Computed values

[r²SCAN+rVV10] Al5N2P2As (R3m, rhombohedral), [1-100] axis strained uniaxially by -3%: computed bandgap energy = 0.0 eV
[r²SCAN+rVV10] ZrTiSe2Te2 (P3m1), +1% uniaxial strain along [11-20]: computed bandgap energy = 0.0 eV
[r2SCAN] Sn2Sb2Te4Se (Cm): computed bandgap energy = 0.0 eV
[HSEsol] Ir2PdZn3 (P4/mmm, tetragonal): computed bandgap energy = 0.0 eV